DFT results

Hf4SnSe10 in C2/m, neutral Sn interstitial, 30-atom cell, from the pure elements / rev-vdW-DF2 (remark: doubtful: it includes the strain energy of another functional's geometry) / energy of formation 0.20 eV
Ag₂Pd₉Nb in P4/mmm, neutral antisite silver on the palladium sublattice (site 2 of 4), 24 atoms per supercell, pure elements as reference / rev-vdW-DF2 (remark: doubtful: it includes the strain energy of another functional's geometry) / energy of formation -0.10 eV
TlFr₄F₅ in I4, neutral antisite francium on the thallium sublattice, 40 atoms per supercell, pure elements as reference / PBEsol / energy of formation -1.71 eV
SnSiGe2 in P3m1, neutral Ge-on-Si antisite (next to 1 Ge and 3 Si), 32-atom cell, from the pure elements / PBEsol / energy of formation -0.10 eV
Ag4Cu3 in I4mm, neutral Ag vacancy (next to 8 Ag and 5 Cu), 35-atom cell, Ag-rich / SevenNet-l3i5 (machine-learned potential) / energy of formation 0.96 eV
Mg6Ag2Ga in P-3m1, neutral Ga-on-Ag antisite, 36-atom cell, from the pure elements / OFR2 (remark: doubtful: it includes the strain energy of another functional's geometry) / energy of formation 0.24 eV
Ag₅Y₄Mg in P4/mmm, neutral silver vacancy (site 3 of 3), 40 atoms per supercell, pure elements as reference / PET-MAD-S 1.6 (machine-learned potential) / energy of formation 1.34 eV
Ba2VPO7 in Cm, neutral H interstitial, 33-atom cell, from the pure elements / HSE06 / energy of formation 0.00 eV
Rh₉Y₂Ca in C2/m, neutral carbon in an interstitial position, 36 atoms per supercell, pure elements as reference / PBEsol / energy of formation 1.20 eV
ordered Ga₀.₅Al₀.₅As₀.₅Sb₀.₅ in R3m, neutral antisite antimony on the aluminum sublattice (next to 3 As and 1 Sb), 32 atoms per supercell, pure elements as reference / MACE-MPA-0 (machine-learned potential) / energy of formation 1.42 eV
Zn₂Rb₂OS₂ in C2/m, neutral oxygen vacancy, 28 atoms per supercell, pure elements as reference / SevenNet-0+D3(BJ) (machine-learned potential) / energy of formation 4.14 eV
Ta₂NiS₆, neutral tantalum vacancy in a sheet, 27 atoms per supercell, pure elements as reference / PBEsol / energy of formation 6.31 eV
AlCuPt₂ in I4/mmm, neutral copper vacancy, 32 atoms per supercell, pure elements as reference / r2SCAN-L (remark: doubtful: it includes the strain energy of another functional's geometry) / energy of formation 0.44 eV
Al₆Cd₄O₁₂Te in I4̄3m, neutral cadmium vacancy, 46 atoms per supercell, pure elements as reference / PBEsol / energy of formation 5.52 eV
InZn₂Au₂ in P4/mbm, neutral indium vacancy, 30 atoms per supercell, pure elements as reference / PET-OMAD-S (machine-learned potential) / energy of formation 0.49 eV
Pd₄FeTi in Cmmm, neutral palladium vacancy (site 1 of 2), 36 atoms per supercell, pure elements as reference / MACE-MPA-0 (machine-learned potential) / energy of formation 1.82 eV
SnPt₅Sb in P4/mmm, neutral platinum vacancy (10-fold site), 28 atoms per supercell, pure elements as reference / r2SCAN / energy of formation 0.67 eV
AuSrAs in P6̄m2, neutral gold vacancy (site 2 of 2), 36 atoms per supercell, pure elements as reference / SevenNet-0 (machine-learned potential) / energy of formation 0.61 eV
TaMo3Se6Te2 in Cm, neutral Te vacancy (next to 1 Mo and 2 Ta), 24-atom cell, from the pure elements / rVV10 / energy of formation 1.83 eV
CuCoCr4S8 in F-43m, neutral S vacancy (next to 3 Cr and 1 Cu), 28-atom cell, from the pure elements / HSE06 (remark: doubtful: it includes the strain energy of another functional's geometry) / energy of formation 1.43 eV
Zn₂HgSeTe₂ in P1, neutral tellurium vacancy (site 1 of 4), 24 atoms per supercell, pure elements as reference / PBEsol / energy of formation 1.70 eV
In₅Rh₆La in Cmmm, neutral rhodium vacancy (14-fold site), 36 atoms per supercell, pure elements as reference / PET-OMAD-S (machine-learned potential) / energy of formation 0.71 eV
Cr₂Sc₂CSi₂ in C2/m, neutral antisite chromium on the scandium sublattice, 28 atoms per supercell, pure elements as reference / LDA (remark: doubtful: it includes the strain energy of another functional's geometry) / energy of formation 4.16 eV
MgScPd6 in P4/mmm, neutral Mg-on-Pd antisite (next to 8 Pd and 4 Sc), 32-atom cell, from the pure elements / BEEF-vdW (remark: doubtful: it includes the strain energy of another functional's geometry) / energy of formation -0.43 eV